- pristine Ru(0001) slab, band of the C-H stretch of CH2 bonded to C and three Ru (the higher in wavenumber of 2 such; one mode per cell) at the reacting site before the step Et* + H* → C2H6 (earlier: C2H6 dissociates at a bond to H), supercell cross-section 1.0 nm²: rev-vdW-DF2 (remark: such values missed their lab check in r2SCAN+rVV10) harmonic vibrational wavenumber ν̃ 2332 cm^-1
- β-Si3N4(0001) with 6.0 NH2 and 6.0 NH per nm², band of the antisymmetric C-H stretch of CH3 bonded to N (the lower in wavenumber of 2 such; one mode per cell) at the reacting site after the step N-H* + SiMe2(NMe2)2 → N-SiMe(NMe2)2* + CH4, 1.5 nm² cell: DFT-PBEsol (remark: such values missed their lab check in r2SCAN+rVV10; the product may have lower forms) harmonic vibrational wavenumber ν̃ 2915 cm^-1
- AlN(10-10), with one NH2 on each top Al and one H on each top N, band of the symmetric N-H stretch of weakly hydrogen-bonded NH2 bonded to Al (3 modes per cell) at the reacting site after the step N-H* + HfCl4 → N-HfCl3* + HCl, 0.9 nm² cell: HSE06-D3(BJ) (remark: the product may have lower forms) intensity-weighted band center in the harmonic approximation 3525 cm^-1
- 4H-SiC, interstitial H complexed with O on the C site, 4H polytype, charge +1, C1 symmetry, local vibrational mode: the 3rd highest of 4, a bend or wag of H across its bonds to Si and Si: HSE06 at r2SCAN's lattice (remark: the structure may be metastable in r2SCAN; may lie within the host's longitudinal optical band) ω_harm 997 cm^-1
- hydroxylated α-Al2O3(0001) surface with 15.3 bridging OH groups per nm², band of the rock of CH3 bonded to Si (mixed with the bend of OH bonded to two Al; the highest in wavenumber of 3 such; 4 modes per cell) at the reacting site after the step O-H* + SiMe3(NMe2) → O-SiMe3* + HNMe2, supercell cross-section 1.4 nm²: r2SCAN+rVV10 (remark: such values missed their lab check in r2SCAN+rVV10; the product may have lower forms) intensity-weighted band center in the harmonic approximation 838 cm^-1, harmonic frequency of the deuterated isotopologue (D replacing H) 715 cm^-1
- amorphous SiO2 with 4.1 OH per nm², band of the torsion of OH bonded to Si (one mode per cell) at the reacting site after the step O-H* + O-Hf(C5H5)(NMe2)2* → (O)2Hf(C5H5)(NMe2)* + HNMe2 (earlier: HfCp(NMe2)3 binds at O-H and loses NMe2 as HNMe2), 1.5 nm² cell: DFT-PBEsol (remark: such values missed their lab check in r2SCAN+rVV10; one small patch, and a learned potential made the glass; the product may have lower forms) harmonic vibrational wavenumber ν̃ 854 cm^-1
- gaseous ZrOI⁻, singlet, anion of: iodooxozirconium: ωB97X-D3(BJ) harmonic frequency 1 of 3 (lowest to highest) 124 cm^-1, harmonic frequency 2 of 3 (lowest to highest) 204 cm^-1, harmonic frequency 3 of 3 (lowest to highest) 936 cm^-1
- monoclinic HfO2 (space group P21/c), C on O's site next to Sr on Hf's site, charge -1, at a 3-fold site of O, C1 symmetry, local vibrational mode: the only one, mainly a stretch of O-C: HSE06 at r2SCAN's lattice (remark: its lab check passed, but had no case like this) ω_harm 913 cm^-1
- Si0.5Ge0.5(100), with OH on each dimer's Si and H on its Ge, on alternate sides of the row, band of the bend of OH bonded to Si (mixed with the motion of the slab's own bonds; Si-O stretch of OH bonded to Si; 3 modes per cell), supercell cross-section 1.2 nm²: r2SCAN+rVV10 (remark: one random arrangement of the alloy) intensity-weighted band center in the harmonic approximation 887 cm^-1, harmonic frequency of the deuterated isotopologue (D replacing H) 745 cm^-1
- GaN, Mg on the Ga site complexed with B on the Ga site, charge -1, C1 symmetry, local vibrational mode: the 3rd highest of 8: HSE06 at r2SCAN's lattice (remark: may lie within the host's longitudinal optical band) ω_harm 763 cm^-1
- otherwise H-passivated Si(001)-(2×1) surface, band of the wag of GeH2 bonded to two Si (mixed with the twist of GeH2 bonded to two Si; one mode per cell) at the reacting site before the step Cl* + H* → HCl(g) (with one atom from each of two neighbouring top atoms that aren't dimerised (SiH-Cl and GeH-H); each site atom also has an outer H), supercell cross-section 2.4 nm²: r2SCAN+rVV10 harmonic vibrational wavenumber ν̃ 590 cm^-1, harmonic frequency of the deuterated isotopologue (D replacing H) 423 cm^-1
- gaseous FeF3⁺, quintet, cation of: iron trifluoride: ωB97X-D3(BJ) harmonic frequency 1 of 6 (lowest to highest) 146 cm^-1, harmonic frequency 2 of 6 (lowest to highest) 206 cm^-1, harmonic frequency 3 of 6 (lowest to highest) 214 cm^-1, harmonic frequency 4 of 6 (lowest to highest) 760 cm^-1, harmonic frequency 5 of 6 (lowest to highest) 857 cm^-1, harmonic frequency 6 of 6 (lowest to highest) 931 cm^-1
- Ge(100)-(2×1), with one OH and one H on each dimer, and every OH on the same side of the row, band of the O-H stretch of hydrogen-bonded OH bonded to Ge (one mode per cell) at the reacting site after the step O-H* + Hf(NMe2)4 → O-Hf(NMe2)3* + HNMe2, 1.3 nm² cell: DFT-PBEsol (remark: the product may have lower forms) harmonic vibrational wavenumber ν̃ 2980 cm^-1
- gaseous CoFCl, name: chlorofluorocobalt: ωB97X-D3(BJ) harmonic frequency 1 of 4 (lowest to highest) 118 cm^-1, harmonic frequency 2 of 4 (lowest to highest) 122 cm^-1, harmonic frequency 3 of 4 (lowest to highest) 411 cm^-1, harmonic frequency 4 of 4 (lowest to highest) 691 cm^-1
- gaseous SO2F⁻, singlet, anion of: fluorodioxosulfur: ωB97X-D3(BJ) harmonic frequency 1 of 6 (lowest to highest) 358 cm^-1, harmonic frequency 2 of 6 (lowest to highest) 386 cm^-1, harmonic frequency 3 of 6 (lowest to highest) 527 cm^-1, harmonic frequency 4 of 6 (lowest to highest) 605 cm^-1, harmonic frequency 5 of 6 (lowest to highest) 1149 cm^-1, harmonic frequency 6 of 6 (lowest to highest) 1250 cm^-1
- AlAs, interstitial H complexed with O on the As site, charge 0, Cs symmetry, local vibrational mode: the 7th highest of 10 found about its light atoms, in a phonon gap: DFT (r2SCAN) (remark: its lab check passed, but had no case like this; further local modes may be missing) ω_harm 261 cm^-1, harmonic frequency with the defect's H replaced by D 258 cm^-1, harmonic wavenumber after ¹⁶O → ¹⁸O isotopic substitution of the defect's oxygen 256 cm^-1
- gaseous AlI2⁺, singlet, cation of: aluminium diiodide: ωB97X-D3(BJ) harmonic frequency 1 of 4 (lowest to highest) 101 cm^-1, harmonic frequency 2 of 4 (lowest to highest) 103 cm^-1, harmonic frequency 3 of 4 (lowest to highest) 191 cm^-1, harmonic frequency 4 of 4 (lowest to highest) 610 cm^-1
- gaseous PdI2⁺, doublet, rearranged, cation of: palladium diiodide: ωB97X-D3(BJ) harmonic frequency 1 of 3 (lowest to highest) 122 cm^-1, harmonic frequency 2 of 3 (lowest to highest) 146 cm^-1, harmonic frequency 3 of 3 (lowest to highest) 245 cm^-1
- cubic Y2O3, Si on the Y site complexed with Al on the Y site, charge -1, C1 symmetry, local vibrational mode: the 2nd highest of 5 found about its light atoms: HSE06 at r2SCAN's lattice (remark: its lab check passed, but had no case like this; the structure may be metastable in r2SCAN) ω_harm 680 cm^-1
- gaseous RuS3⁻, doublet, anion of: ruthenium trisulfide: ωB97X-D3(BJ) harmonic frequency 1 of 6 (lowest to highest) 70 cm^-1, harmonic frequency 2 of 6 (lowest to highest) 141 cm^-1, harmonic frequency 3 of 6 (lowest to highest) 170 cm^-1, harmonic frequency 4 of 6 (lowest to highest) 508 cm^-1, harmonic frequency 5 of 6 (lowest to highest) 511 cm^-1, harmonic frequency 6 of 6 (lowest to highest) 563 cm^-1
- HfZrO4 (space group Pc), Y on Hf's site next to interstitial H, polar orthorhombic phase, Hf and Zr in alternate (001) planes, charge 0, C1 symmetry, local vibrational mode: the 2nd highest of 2, a bend or wag of H across its bond to O: HSE06 at r2SCAN's lattice ω_harm 974 cm^-1
- monoclinic Ga2O3, C on the O site, charge +4, at a 4-fold site of Ga and a 3-fold site of O, C1 symmetry, local vibrational mode: the highest of 3 found about its light atoms: PBEsol at r2SCAN's lattice (remark: its lab check passed, but had no case like this; further local modes may be missing) harmonic mode frequency ω (80-site supercell, Brillouin zone sampled at one point) 1384 cm^-1
- bixbyite In2O3 (space group Ia-3), Hf on In's site next to interstitial O, charge +1, C1 symmetry, local vibrational mode: the 2nd highest of 2, an asymmetric Hf-O-In stretch: DFT (r2SCAN) (remark: its lab check passed, but had no case like this; may lie within the host's longitudinal optical band) ω_harm 663 cm^-1, harmonic wavenumber after ¹⁶O → ¹⁸O isotopic substitution of the defect's oxygen 651 cm^-1, harmonic frequency with ¹⁸O substituted for ¹⁶O at a nearby O site 657 cm^-1
- GaAs, N on the As site, charge 0, Td symmetry, local vibrational mode: the only one, 3-fold degenerate: RPBE at r2SCAN's lattice harmonic mode frequency ω (64-site supercell, Brillouin zone sampled at one point) 447 cm^-1